Calculated properties

- SiC3 [No. 9]: SCAN (remark: doubtful: it includes the strain energy of another functional's geometry) energy of formation 0.7 eV per atom
- NaCdSb (sodium cadmium antimonide) [No. 62], neutral Na-site vacancy, 24-atom cell: r²SCAN mean outward shift of the defect site's first shell of neighbours -0.032 Å, largest shift of a host atom 0.103 Å
- Ta3Pb [Pm-3n], Nb substituting for Ta, 16.7% Nb: LDA (remark: doubtful) density of states within about 0.4 eV of the Fermi level 0.911 states/eV per atom
- ferroelectric LiNbO3 [R3c], neutral Li vacancy, 40-atom cell: GGA-PBE mean outward shift of the defect site's first shell of neighbours 0.114 Å, largest shift of a host atom 0.152 Å
- Ti5NbN6 (titanium niobium nitride) [No. 164]: r²SCAN density of states within about 0.4 eV of the Fermi level 0.420 states/eV per atom
- TiNb3Al2C2 (titanium niobium aluminum carbide) [No. 156]: r²SCAN density of states within about 0.4 eV of the Fermi level 0.343 states/eV per atom
- Hf3TiN2 (hafnium titanium nitride) [No. 9], Bi on the Ti site, 1 in 6: PET-OMat-S (machine-learned potential) substitution energy 3.7 eV
- Ga4Te2SeS [Cm]: r2SCAN+D3(BJ) mean distance from Se to its 3 nearest neighbours 2.468 Å, mean distance from Te to its 3 nearest neighbours 2.638 Å